compound; space group; system; functional; remark; highest optical phonon frequency at Γ [cm^-1]
CaMg2La intermetallic; #225; -; DFT (r2SCAN); without LO-TO splitting; 210
magnesium mercury sulfide MgHgS2; #166; -0.5% isotropic strain within the (0001) plane; DFT (PBEsol); without LO-TO splitting; 383